{"compound": "Li2MnCl4", "space_group": "Cmmm", "method": "PBEsol", "orbital magnetic moment μL of the most magnetic species [Bohr magnetons]": 0.003, "νH": 0.248, "longitudinal sound velocity vl (polycrystalline) [km s⁻¹]": 4.232, "vt (polycrystal) [km s⁻¹]": 2.449, "Debye temperature from elastic constants [K]": 302.9}
{"compound": "Ta4MoWFe2", "space_group": "P4/mmm", "system": "1 + 1 superlattice", "method": "r2SCAN", "remark": "doubtful", "orbital magnetic moment μL of the most magnetic species [Bohr magnetons]": 0.087}